Calculated properties

According to RPBE ΔSCF on r2SCAN+rVV10 geometries, a surface Ru atom (bonded to 9 Ru, and to 2 C and Mo of the adsorbate; 0.1 Å above the adsorbate-free surface's top heavy atom) beside intact adsorbed Mo(C6H6)2 on clean Ru(0001) surface (coverage 0.99 × 10¹⁴ cm⁻²) (remark: its lab check passed, but had no case like this; partly dissociated, with a bond stretched by over 18%; at best metastable, as a reacted form is lower) has a Ru 3d5/2 core-level binding energy relative to E_F (calibrated against one experimental peak) of 279.79 eV and a Ru 3d5/2 CLS relative to the substrate component of -0.21 eV.